When monoclinic C18H16N2S3 (C2/c) is calculated with r2SCAN + spin-orbit coupling, the valence-band spin-splitting energy is 0.00 meV, the spin-splitting parameter α of the valence band is 0.00 eV Å, the SOC-induced conduction-band spin splitting is 0.00 meV and the CB spin-splitting coefficient α is 0.00 eV Å.
When triclinic Sn3In4O12 (P1) is calculated with r2SCAN, the Bader volume averaged over In sites is 11.7 Å3, the Bader volume averaged over Sn sites is 10.3 Å3 and the Bader volume averaged over O sites is 12.8 Å3.
When orthorhombic MoZnTeO6 (P21212) is calculated with r2SCAN + spin-orbit coupling, the valence-band spin-splitting energy is 15 meV, the SOC-induced conduction-band spin splitting is 26 meV and the CB spin-splitting coefficient α is 0.34 eV Å.
When the 99Ru Mössbauer spectrum of V8Ru (I4/mmm) is calculated with r2SCAN, the Ru isomer shift relative to Ru metal is 0.21 mm/s, the electric quadrupole interaction parameter eQV_zz for ruthenium is 0.33 mm/s, the main component V_zz of the EFG tensor at Ru is 4.25 ×10²¹ V/m² and the η of the EFG at Ru is 0.00.
We ran r2SCAN+rVV10 on SnAs (I4mm) and found that its interband ε_2 at 3 eV is 19 and its interband ε_2 at 5 eV is 7.9.
When rhombohedral Bi2Ni3Se2 (R-3m) is calculated with r2SCAN, the formation enthalpy is -0.15 eV per atom.
When cubic CrKCs2Br6 (Fm-3m) is calculated with r2SCAN+U+rVV10, the max. atomic-sphere spin moment m_s is 2.89 μB.
When triclinic Li2Mn5P4O16 (P-1) is calculated with r2SCAN+U, the volume is 12.2 Å^3/atom.